Simulation summary

At the r2SCAN shifted to the HSE06 gap level, La3SbO7 (space group P-1) shows a refractive index at long wavelengths of 1.97, an electronic permittivity of 3.88, a refractive index at 589 nm of 2.01, a birefringence at long wavelengths of 0.010, a birefringence at 589 nm of 0.011 and a Abbe number of 39.